DFT results

KAuGa2Te4 [I-4, #82] | WC (remark: doubtful: it includes the strain energy of another functional's geometry) | mixing energy relative to AuGaTe2 and KGaTe2 in the I-42d structure 109.9 meV atom⁻¹